compound; space group; system; theory; remark; formation energy [eV]
IrGeSe; P-1; Ge_Ir^{×}, pure-element reservoirs, 36-atom supercell; PET-OMat-S+D3(BJ) (machine-learned potential); -; 2.22
Nb4NiAs; P4/mcc; neutral As-on-Ni antisite, 24-atom cell, from the pure elements; OFR2; doubtful: it includes the strain energy of another functional's geometry; -1.13
BaMg2Au2; I4/mmm; neutral Au interstitial, 25-atom cell, from the pure elements; r2SCAN-L; doubtful: it includes the strain energy of another functional's geometry; 0.82
La2Pd3AuSb4; P-4m2; V_Sb^{×} (site 1 of 3), pure-element reservoirs, 30-atom supercell; r²SCAN; doubtful: the cell's symmetry or starting geometry may have kept it from a lower structure; 0.97